Computed values

1. gaseous Ti(SiH3)(NMe2)3, name: tris(dimethylamido)(silyl)titanium: ωB97M-V//ωB97X-D3(BJ) Si 3p share of the orbital emptied by vertical ionization 50 %, Ti 3d share of the orbital emptied by vertical ionization 25 %, H 1s share of the orbital emptied by vertical ionization 9 %, Ti 4s share of the orbital emptied by vertical ionization 6 %, Si 3s share of the orbital emptied by vertical ionization 5 %, share of the orbital emptied by vertical ionization that lies outside the free atoms' occupied shells 5 %